Simulation summary

InRh3Mn2 (Cmmm) / r2SCAN meta-GGA / total magnetic moment per atom 0.0 μ_B/atom
LaSbAs2 (Cm) / r2SCAN+rVV10 / average Bader charge of La 1.65 e / average Bader charge of Sb 0.26 e / average Bader charge of As -0.96 e